Compound; Case; Method; Remark; pre-reaction complex (PRC) formation energy from the free gas molecule and the empty glass host [eV]
LaAlO3 with an amorphous structure; reaction Al-O + H2 → Al-H + H-O of one molecule with one Al-O bond, local environment of one typical 1.81 Å bond: 5 O around the attacked Al, 2 Al and 1 La around the leaving O, whose remaining bonds make 114° and 125° with that bond; rev-vdW-DF2 on r2SCAN+rVV10 geometries; "not checked against measurements; a learned potential made the glass; other bonds change too; the search is unsure in glasses with a metal"; 0.96
amorphous Hf2Si2O5N2; reaction Hf-N + H2 → Hf-H + H-N of one molecule with one Hf-N bond, at one 2.05 Å bond picked for a low transition state, with the attacked Hf bonded to 4 O and 1 N, and the leaving N to 1 Si and 2 Hf at angles of 99° and 122° to the bond; rev-vdW-DF2 on r2SCAN+rVV10 geometries; "not checked against measurements; a learned potential made the glass; the search is unsure in glasses with a metal"; 0.51